Calculated properties

At the DD-PBE0 on HSE06 geometries level, Zr on Al's site next to interstitial N in wurtzite AlN [P63mc] (charge +1, spin 1/2, about C1 symmetry, nucleus: Al with 4 N at 1.85 to 1.87 Å, 2.7 Å from the atom with the most spin) (remark: the isotropic part lacks core polarization) shows an a_iso(²⁷Al) of 61.7 MHz and a ²⁷Al anisotropic hyperfine constant b (A∥ = a + 2b) of 7.52 MHz.